| Crystal | Symmetry | Theory | Remark | Formation energy per atom [eV per atom] | expt. |
|---|---|---|---|---|---|
| cassiterite (SnO2) | - | GGA-PBEsol | - | -1.75 | formation enthalpy -580.7 kJ/mol (tetragonal, 298 K) |
| La2PdPtSi2 | Pc | r²SCAN | - | -1.14 | - |
| PdPtGe | P3m1 | SevenNet-l3i5 (machine-learned potential) | doubtful: it relaxed to a cell whose proportions differ from the given one's by over 8% | -0.41 | - |
| CaPd2InGa | P4/nmm | HSE | doubtful: it includes the strain energy of another functional's geometry | -0.80 | - |
| orthorhombic ZrTi2MoZn2 | Cmmm, No. 65 | HSE | - | -0.14 | - |
| orthorhombic Cs2WOBr2Cl3 | Fmm2, No. 42 | AM05 | doubtful: it includes the strain energy of another functional's geometry | -1.75 | - |
| monoclinic Y5Ta2O12 | C2/m, No. 12 | r²SCAN | - | -3.68 | - |
| Cu5Al4 | I4/mmm | HSE | doubtful: it includes the strain energy of another functional's geometry | -0.15 | - |
| orthorhombic Mg2AgGaSe2S2 | Fmm2, No. 42 | GGA-PBEsol | - | -0.89 | - |
| Ba3SrN2FBr | Pm | r²SCAN | - | -1.77 | - |
| orthorhombic Ba2MgBi2 | Cmc21, No. 36 | DFT-LDA | doubtful: it includes the strain energy of another functional's geometry | -0.92 | - |
| cubic Mn3IrSi | P213, No. 198 | GGA-PBEsol | - | -0.22 | - |
| Ca4PoTe3 | Pm-3m | GAM | - | -1.17 | - |
| Sc5GaN6 | C2/m | r²SCAN | - | -1.84 | - |
| orthorhombic Y4Al3Zn3 | Amm2, No. 38 | r²SCAN | - | -0.48 | - |
| rhombohedral Ba4Zn2In | R-3m, No. 166 | BEEF-vdW | doubtful: it includes the strain energy of another functional's geometry | -0.24 | - |